{"compound": "Ba2Ge5Pd2Si", "space_group": "Amm2, no. 38", "method": "vdW-DF2", "near-Fermi-level density of states (DOS, window half-width ≈ 0.4 eV) [states/eV per atom]": 0.432, "energy relative to the composition-weighted average of BaPdSi3 and BaPdGe3 in their I4mm forms [meV atom⁻¹]": 3.931}
{"compound": "HfNbTiN3", "space_group": "P312", "method": "HISS", "near-Fermi-level density of states (DOS, window half-width ≈ 0.4 eV) [states/eV per atom]": 0.380}
{"compound": "CoRu5TaW", "space_group": "Immm, no. 71", "method": "DFT-r2SCAN", "near-Fermi-level density of states (DOS, window half-width ≈ 0.4 eV) [states/eV per atom]": 0.938, "highest Gamma-point phonon wavenumber of the calculated cell [cm-1]": 259.2, "energy relative to the composition-weighted average of Ta2CoRu5 and W2CoRu5 in their I4/mmm forms [meV atom⁻¹]": -2.756}
{"compound": "ZrMo3S6Te2", "space_group": "P3m1", "method": "r²SCAN+D3(BJ)", "near-Fermi-level density of states (DOS, window half-width ≈ 0.4 eV) [states/eV per atom]": 0.211, "Hill-averaged shear modulus G_H [GPa]": 28.36, "modulus of elasticity (Hill average) [GPa]": 71.67, "elastic tensor component C11 [GPa]": 164.7, "elastic tensor component C12 [GPa]": 57.23, "elastic tensor component C13 [GPa]": 11.15}
{"compound": "Hf2SnPtSe8", "space_group": "P2/m", "method": "HSE06+D3(BJ)", "near-Fermi-level density of states (DOS, window half-width ≈ 0.4 eV) [states/eV per atom]": 0.106}
{"compound": "AgSe", "space_group": "C2/m", "method": "DFT-HSE06", "remark": "doubtful: it relaxed to a cell whose proportions differ from the given one's by over 8%", "near-Fermi-level density of states (DOS, window half-width ≈ 0.4 eV) [states/eV per atom]": 0.197}
{"compound": "P3Sc6Se2Te", "space_group": "C2/m, no. 12", "method": "DFT-PBEsol", "near-Fermi-level density of states (DOS, window half-width ≈ 0.4 eV) [states/eV per atom]": 0.395}
{"compound": "Cu2NiP4PtSr4", "space_group": "Imm2, no. 44", "system": "under biaxial strain of -1% in the (001) plane", "method": "DFT-r2SCAN", "near-Fermi-level density of states (DOS, window half-width ≈ 0.4 eV) [states/eV per atom]": 0.308, "elastic strain energy [meV atom⁻¹]": 2.071, "mean in-plane normal stress in the tension-positive convention [GPa]": -1.558}
{"compound": "In3MgO", "space_group": "Pm-3m, no. 221", "method": "WC", "near-Fermi-level density of states (DOS, window half-width ≈ 0.4 eV) [states/eV per atom]": 0.468}
{"compound": "P3S2TeY6", "space_group": "C2/m, no. 12", "system": "shear strain of +1.12% between the [100] and [010] directions", "method": "DFT-HSE06", "near-Fermi-level density of states (DOS, window half-width ≈ 0.4 eV) [states/eV per atom]": 0.288, "elastic strain energy [meV atom⁻¹]": 0.543, "shear component of the stress tensor [GPa]": 0.669}
{"compound": "ordered W0.5Mo0.5Ge2", "space_group": "P4/mmm, no. 123", "method": "DFT-HSE06", "near-Fermi-level density of states (DOS, window half-width ≈ 0.4 eV) [states/eV per atom]": 0.129}
{"compound": "C6Si2VW3", "space_group": "P3m1, no. 156", "system": "P = 2.5 GPa", "method": "mBEEF", "near-Fermi-level density of states (DOS, window half-width ≈ 0.4 eV) [states/eV per atom]": 0.469}